| Formula | Symmetry | System | Functional | Remark | Result | observed |
|---|---|---|---|---|---|---|
| (100) orthorhombic AsPd₂ surface | #36 | outermost layer AsPd2, subsurface AsPd2 | DFT (r2SCAN) | - | half the trace of the surface stress tensor (tensile positive) 0.9 N/m | - |
| monoclinic Al₇N₈Sc | #8 | Mg substitutional on Al, crystallographic site 2a located at 0.51, 0, 0.01 | r2SCAN with HSE06 band edges | further charges may be stable | luminescence band width at room temperature for capture of an electron by the defect with charge 0 0.52 eV | - |
| Nb3Te4 | P63/m | - | r2SCAN+rVV10 | - | formation enthalpy -0.56 eV/atom | - |
| LaTiₓRh₁₋ₓO₃ (x = 0.5) | #62 | random alloy | r2SCAN+U | - | cell volume per atom 12.8 Å³/atom | - |
| ErO(OH) | P21/m | (001) surface, ending in O over H | DFT (r2SCAN) | - | outward displacement of the outermost O atoms relative to the slab centre 0.01 Å | - |
| Mg3Sb2 | P-3m1 | (01-11) surface, ending in Sb over Mg, from the bulk band edges | r2SCAN+rVV10 | - | valence band maximum below the vacuum level 5.13 eV | Mg3Sb2 (P-3m1): ionisation energy 3.8 eV (photoemission threshold) |
| Cu₂ZnSn₀.₈₇₅Ge₀.₁₂₅S₄ | #31 | random alloy | DFT (r2SCAN) | - | mixing enthalpy ΔH_mix 1.5 meV/atom; enthalpic interaction parameter 0.107 eV per shared site; volumetric mass density 4.58 g/cm³; V/V_Vegard − 1 0.0 % | - |
| BaIr4Sn6 | I-42m | neutral Ba vacancy, Ba-rich | DFT (r2SCAN) | - | unrelaxed defect formation energy 3.05 eV; net moment change 0.0 μ_B | - |
| rhombohedral CaMo₆S₈ | #148 | neutral vacant Ca site, in the calcium-rich limit | DFT (r2SCAN) | - | unrelaxed defect formation energy 5.07 eV; net moment change 0.0 μ_B | - |
| Sr3Ru2O9 | P-1 | (110) surface, ending in O over Sr2O4, O and 2 O | DFT (r2SCAN) | - | half the trace of the surface stress tensor (tensile positive) 0.1 N/m | - |
| wurtzite-derived CdGeN₂ | - | Cd on the Ge site, in equilibrium with the host's decomposition products | r2SCAN with HSE06 band edges | further charges may be stable | formation energy at the VBM for charge state -1 6.44 eV; formation energy at the VBM for charge state -2 8.24 eV | - |
| (110) tetragonal AgGaHg₂S₄ surface | #121 | outermost layer AgGaS₂, subsurface S, from the bulk band edges | DFT (r2SCAN) | - | valence band maximum below the vacuum level 5.84 eV | - |